First-principles data

When Cd2BiCl (space group R-3m, No. 166) is calculated with PET-OMat-S (machine-learned potential), the lowest ω_opt(Γ) (< 0 if imaginary) is -52.75 1/cm.